First-principles data

CaZrO3 crystallized in a perovskite lattice ((001) film at +3% biaxial strain, space group Cc, pseudocubic axes a ≤ b) was studied in r2SCAN+rVV10 (remark: not checked against measurements), where its mean polar displacement of Zr along a equals 0.138 Å, its mean polar displacement of Zr along b equals 0.138 Å, its mean polar displacement of Zr along c equals 0.093 Å and its ionic polarization from formal charges equals 46.8 μC/cm².